Computed values

| Compound | Space group | Case | Functional | Remark | Result |
|---|---|---|---|---|---|
| L10 CoNi(110) surface | - | 6.9 Å film | PBEsol | - | mean distance to the nearest neighbour 2.368 Å; distance between the film's outermost nuclei 5.056 Å; shortest distance between two atoms 2.352 Å |
| AlNbRu2(110) surface | P4/mmm | 8.8 Å film | PBE | - | mean distance to the nearest neighbour 2.606 Å; distance between the film's outermost nuclei 6.741 Å; shortest distance between two atoms 2.545 Å |
| 211 MAX phase AlCNb2 | - | neutral interstitial niobium (Nb_i), 32-atom cell, from the pure elements | PBE | doubtful: it includes the strain energy of another functional's geometry | formation energy 3.66 eV |
| Hf3Se4Te4Zr | - | isolated sheet | SevenNet-0 (machine-learned potential) | doubtful: the cell and its end members may not have kept one structure | energy of mixing from HfSeTe and ZrSeTe as such sheets -0.123 meV/atom |
| L12 Pd3Pt | Pm-3m | - | PBE | - | lattice constant a 3.943 Å |
| AsMg2Na2Sb(110) surface | Pmma | 9.0 Å film | PBEsol | - | mean distance to the nearest neighbour 2.779 Å; distance between the film's outermost nuclei 6.906 Å; shortest distance between two atoms 2.531 Å |
| NiPt3S4 | Pmmm | - | SevenNet-0 (machine-learned potential) | - | formation energy -0.41 eV per atom |
| tolbachite (cupric chloride) | - | isolated sheet, 2 layers | PBE+D3(BJ) | - | largest spin moment on one atom 0.498 μB |
| As2CoFe(010) surface | Pmn2_1 | 15.6 Å film | PW91 | doubtful | work function 4.75 eV |
| CoPtSi4 | R-3m | - | PBE | - | lattice constant a 3.910 Å; lattice constant c 19.72 Å; density 6.989 g/cm³; mean distance to the nearest neighbour 2.341 Å; shortest distance between two atoms 2.281 Å |
| Br6Ge2Mg | P-3m1 | gallium on the germanium site (GaGe), 1 in 8 | RPBE | doubtful: the moment doesn't fit the electron count, so bands are partly filled on this k-mesh | net spin moment of the cell 0.778 μB; largest spin moment on one atom 0.228 μB |
| ordered Sn0.5Si0.5C | P3m1 | lead on the tin site (PbSn) (site 2 of 3), 1 in 9 | HSE03 | - | theoretical widest gap near the Fermi level 1.791 eV; theoretical gap between filled and empty levels 1.791 eV |